DFT results

With DD-PBE0 on HSE06 geometries, we obtain for substitutional S paired with a Cl interstitial in silicon-I (charge 0, spin 1/2, about Cs symmetry, nucleus: Si with 4 Si at 2.35 to 2.36 Å, 3.4 Å from the atom with the most spin) a spin density integrated over the atom's Voronoi cell of 0.025 electrons. Calculations on a substitutional C impurity at the O site in monoclinic hafnium oxide (space group P2<sub>1</sub>/c, No. 14) (charge +3, spin 1/2, on the O site with 3 Hf at a mean 2.08 Å, about C1 symmetry, nucleus: Hf with 6 O at 2.06 to 2.19 Å and 1 C at 2.31 Å, 2.31 Å from the atom with the most spin) with r2SCAN on HSE06 geometries yield a spin density integrated over the atom's Voronoi cell of 0.091 electrons. Calculations on a substitutional W impurity at the Si site in 4H-silicon carbide (4H polytype, charge 0, spin 1, on the quasi-cubic site of Si, about C3v symmetry, nucleus: Si with 4 C at 1.87 to 1.89 Å, 3.13 Å from the atom with the most spin, mean of 6 alike) with PBEsol on HSE06 geometries yield a spin density integrated over the atom's Voronoi cell of 0.025 electrons.